compound; symmetry; theory; result
AlGa₇N₈; P3m1; PET-MAD-S 1.6+D3(BJ) (machine-learned potential); volume 11.1 Å^3/atom
SnSi3C2Ge2; R3m; r²SCAN; density of states N(E) averaged over approximately EF ± 0.4 eV 0.109 states/eV per atom